{"formula": "anatase TiO2", "sg": "I41/amd", "case": "Ge-on-Ti substitution, charge +1, spin 1/2, about Cs symmetry, nucleus: O with 1 Ge at 1.97 Å and 2 Ti at 2.09 to 2.30 Å, with the most spin", "xc": "HSE06 hybrid DFT", "isotropic hyperfine parameter a for ¹⁷O [MHz]": -52.4, "anisotropic ¹⁷O hyperfine coupling constant b (A∥ = a + 2b) [MHz]": -129, "quadrupolar coupling constant χ of oxygen-17 [MHz]": -13.5, "EFG asymmetry parameter η": 0.45, "∫(ρ↑ − ρ↓) dV over the atom's Voronoi cell [electrons]": 0.874, "s-orbital spin population in the atom's PAW sphere [electrons]": 0.013}
{"formula": "the reaction CH3CHC(C)O* + O* → CH2CHC(C)O* + OH* on Ru(10-15)", "xc": "RPBE//rev-vdW-DF2", "remark": "not checked against measurements", "reaction energy at infinite separation of the adsorbed species [eV]": 0.25}
{"formula": "amorphous MoO3 slab with a surface OH density of 4.1 per nm², modeling the native oxide on molybdenum", "case": "reaction butanal → butanal* (bound by its C and its O), 1.46 nm² cell", "xc": "HSE06-D3(BJ)//r2SCAN+rVV10", "remark": "r2SCAN+rVV10 missed its lab check on barriers; a lower path may exist; one patch of a glass that a learned potential made", "barrier height measured from the adsorbed state [eV]": 1.06, "energy of the transition state with respect to the separated reactants [eV]": 0.13}
{"formula": "C + Cs system (two neutral atoms in free space)", "case": "lowest electronic state found, spin-unrestricted", "xc": "scalar-relativistic r2SCAN", "net unpaired electron count at an internuclear distance of 1 Å": 1, "net unpaired electron count at an internuclear distance of 1.1 Å": 1, "net unpaired electron count at an internuclear distance of 1.2 Å": 1, "net unpaired electron count at an internuclear distance of 1.3 Å": 1, "net unpaired electron count at an internuclear distance of 1.4 Å": 1, "net unpaired electron count at an internuclear distance of 1.5 Å": 1}
{"formula": "wurtzite GaN", "sg": "P63mc", "case": "interstitial Pd", "xc": "DD-RSH-CAM", "remark": "a lower state may be missing; a charge may not be stable; this method missed its lab check on levels", "no-phonon line energy for electron trapping by the defect in charge state +1 [eV]": 2.16, "Franck-Condon shift d_FC for capture of an electron by a center of charge +1 [eV]": 0.82, "mean energy of the phonons coupled to electron capture by a center of charge +1 [meV]": 62, "lower bound on the Huang–Rhys factor S for electron capture in charge state +1": 13.1, "configuration-coordinate crossing-point barrier for electron capture by the +1 charge state [eV]": 0.55, "vertical emission energy for radiative electron capture by the +1 state [eV]": 1.34}
{"formula": "interfacial O at coincident Cu(111)/3C-SiC(-1-1-1) (C-terminated)", "case": "substituting on the most open Cu site, one solute atom per 0.72 nm², matched at 13:9 surface cells, rotated by 13.9°, SiC strained by -1.4% and -1.4%", "xc": "r2SCAN meta-GGA", "remark": "not checked against measurements; an idealized interface, with no sites tried inside the SiC", "E_seg vs. interstitial solute in bulk Cu (E_seg < 0: segregation favored) [eV]": 0.26}
{"formula": "low-density amorphous structure of InGaZnO4 at 5.24 grams per cubic centimetre", "case": "Zn atom (bonded to 3 O and 1 H; to 4 O without the defect; 1.80 Å from the defect) at interstitial H (charge -1; as H on metal; nearest metals Zn at 1.6 Å, Zn at 1.8 Å, Zn at 3.3 Å, Ga at 3.4 Å and Ga at 3.7 Å)", "xc": "r2SCAN meta-GGA", "remark": "not checked against measurements; a learned potential made the glass; usually not the lowest form at this charge; without the cell's charged background, about 0.2 eV higher per unit of positive charge; with the core hole its sign may differ", "Zn 1s BE shift (initial state only) vs. mean Zn BE of the defect-free film [eV]": -0.10, "initial-state Zn 1s core-level binding energy shift relative to the same atom in the defect-free structure [eV]": -0.10}
{"formula": "Al(EtCp)Cl2 adsorbed on Al-terminated RuAl(100)", "xc": "detailed balance with unit sticking on r2SCAN+rVV10//rev-vdW-DF2", "remark": "the same calculation in rev-vdW-DF2 missed its lab check on binding energies", "log₁₀ of the desorption rate coefficient in s⁻¹ at 200 °C": -5.8, "log₁₀ of the desorption rate coefficient in s⁻¹ at 300 °C": -1.5, "log₁₀ of the desorption rate coefficient in s⁻¹ at 400 °C": 1.5}